Simulation summary

At the PBE level, Pb6Ge4Te5S5 [Cm] shows a magnetic moment per atom of 0.00 Bohr magnetons per atom. At the PBE level, Na2BeSi5 [I-42d] shows a calculated smallest valence-to-conduction band separation at the same k-point of 0.55 eV. According to r2SCAN, TiFeCo4Si2 [I41/amd] has a site magnetic moment (max.) of 3.10 Bohr magnetons, a Js of 1.03 T, an absolute value of the spin polarization at EF of 100 % and an energy gain of the FM state over the most stable alternative spin configuration of 111 meV per magnetic atom. According to r2SCAN, HfMn2Si2 [Pbcm] has a formation energy from the elements of -0.54 eV per atom. At the r2SCAN+U level, Ni2Co3O8 [R-3m] (element: Li) shows an avg. E_bind of interstitial Li of 4.31 eV per atom, an average Li insertion potential vs. Li metal of 4.31 V, a volumetric strain ΔV/V0 due to filling with Li of -0.1 %, a lithium atoms accommodated per host formula unit of 1 and an energy of the Li-filled structure relative to competing phases of 67 meV per atom. According to r2SCAN, LuCl3 [C2/m] has a V/N of 30.3 Å^3/atom. According to r2SCAN, CsLi3Cl4 [I-4m2] has a V/N of 24.1 Å^3/atom. According to r2SCAN, Cs2AgP [Cmcm] has a formation energy from the elements of -0.42 eV per atom. At the r2SCAN level, CrRuRhSb [F-43m] shows a magnetic moment per atom of 1.01 Bohr magnetons per atom. At the r2SCAN level, NaLiTiO3 [C2/c] shows a magnetic moment per atom of 0.00 Bohr magnetons per atom. According to r2SCAN, Cs4Na4Ir2O9 [C2/m] has a V/N of 17.9 Å^3/atom. According to r2SCAN+rVV10, KAgSe [P63/mmc] has a formation energy from the elements of -0.80 eV per atom.